Simulation summary

cubic Ga3AlP4 (space group P-43m, #215) | DFT (PBE) | volume per atom 21 Å³ per atom
monoclinic AlSc6YN8 (space group C2/m, #12) | PET-OMat-S (machine-learned potential) | volume per atom 12 Å³ per atom